DFT results

Ca1 Cu2 O4 (space group I4_1/a) by hybrid DFT (HSE06) → lattice thermal conductivity (LTC) along the highest-LTC direction, HSE06-BTE, 300 K 18.65 W m-1 K-1
MgAl2O4 spinel (space group Fd-3m) by hybrid DFT (HSE06) → lattice thermal conductivity (LTC) along the highest-LTC direction, HSE06-BTE, 300 K 36.10 W m-1 K-1